Task: estimate the rev-vdW-DF2 result for the band of the O-H stretch of OH bonded to Si (one mode per cell) at the reacting site before the step O-SiH2I* + H2O → O-SiH2(OH)* + HI (earlier: SiH2I2 binds at O-H and loses I as HI) on α-cristobalite SiO2(101) with 4.9 single silanols per nm² (1.6 nm² cell).
Answer: mean length of the stretching bonds 0.971 Å